LiYbW$_2$O$_8$ [P2/c] by r2SCAN => effective hole mass along a direction tilted 8° from the normal to the a–b plane 24 m₀, b-axis hole effective mass 25 m₀
Sb11S18 [P1] by r2SCAN+rVV10 => mean Sb Bader volume 21.2 Å3, mean S Bader volume 27.8 Å3